First-principles data

threefold-coordinated Si atom (O_3≡Si•) near the interface of SiO2 on Si(001) (model 2), 2.6 Å into the amorphous SiO2 from interface 1, total charge 0, reaction: among the atoms of Si• + HCl, a step that breaks H-Cl and Si-H and forms Si-H and Si-Cl / r2SCAN+rVV10 (remark: one path at one site in one model; a more direct path may be much lower; not checked against measurements) / forward reaction barrier: 1.21 eV / activation energy for the reverse reaction, Ea,r: 0.72 eV